Computed values

Task: estimate the r2SCAN+rVV10 result for rhombohedral SnNbO3 (R3m).
Answer: volume per atom 13.5 A^3/atom

Task: estimate the G₀W₀@r2SCAN result for orthorhombic perovskite LaInO3.
Answer: calculated minimum direct gap minus fundamental gap from G0W0, excluding exciton binding 0.00 eV

Task: estimate the DFT-PBEsol result for tetragonal Mn3RuN (P-4m2).
Answer: volume per atom 10.6 A^3/atom

Task: estimate the DFT-r2SCAN result for orthorhombic Y3AlN4 (Cmc2_1).
Answer: heat of formation -1.76 eV per atom

Task: estimate the DFT-r2SCAN result for Ni3ScO6 (R-3).
Answer: heat of formation -1.66 eV per atom

Task: estimate the DFT-r2SCAN result for monoclinic Y5C3P (C2/m).
Answer: volume per atom 20.0 A^3/atom

Task: estimate the DFT-r2SCAN result for trigonal CaTiC (P-3m1).
Answer: heat of formation -0.18 eV per atom

Task: estimate the DFT-r2SCAN result for rhombohedral Er2Al3N5 (R-3m) (remark: 4f moments left out).
Answer: magnetic moment per atom 0.00 μ_B/atom

Task: estimate the DFT-r2SCAN result for monoclinic Ga3O4 (C2/m).
Answer: volume per atom 11.0 A^3/atom

Task: estimate the r2SCAN linear response result for rhombohedral GeVO3 (R-3).
Answer: width of the magnon spectrum calculated by linear response 198 meV, Weiss temperature from linear-response exchange parameters -1160 K, linear-response magnon speed 61.5 km/s and molecular-field Néel point from a linear-response calculation 1078 K

Task: estimate the r2SCANh result for Mg2TaN3 (Fddd).
Answer: volume per atom 10.3 A^3/atom

Q: What does DFT-r2SCAN give for the (112) face of tetragonal Mn5FeGe2 (P-4m2)?
A: The work function is 4.43 eV.

Q: What does DFT-r2SCAN give for the (010) face of monoclinic TcAs4 (Cc)?
A: The VBM depth below vacuum is 4.89 eV.

Task: estimate the DFT-r2SCAN result for rhombohedral CoRh3O6 (R3m).
Answer: density ρ 7.06 g/cm3, energy relative to competing phases 30 meV per atom, cohesive energy 4.79 eV per atom and density of states at the Fermi level 0.25 per eV per atom

Task: estimate the DFT-r2SCAN result for monoclinic CuBSeS (Cc).
Answer: elastic shear modulus 61 GPa and modulus of elasticity 154 GPa

Task: estimate the DFT-r2SCAN result for Sr2Mg3O5 (C2/m).
Answer: density ρ 4.29 g/cm3, energy relative to competing phases 79 meV per atom and cohesive energy 5.19 eV per atom